{"compound": "Cd3SSeTe(11-20)", "space_group": "No. 156", "system": "slab thickness = 6.5 Å", "method": "revPBE", "CBM depth below vacuum [eV]": 3.59}